Simulation summary

formula & system & theory & remark & greatest recoil energy of any of the slab's O atoms [eV] & greatest recoil energy of any of the slab's Hf atoms [eV] \\
\hline
chlorinated monoclinic HfO$_{2}$(-111) with 2.3 terminal and 6.9 bridging Cl per nm² & one impact of a neutral 25 eV Ar atom, incident along the normal, aimed at a point 0.1 Å from the highest Hf atom, on a line that passes 0.10 Å from Hf at the top and 1.27 Å from O 1.5 Å below the top, slab at 0 K & r2SCAN molecular dynamics & the total energy wasn't well conserved; one trajectory, not a mean & 0.94 & 7.78 \\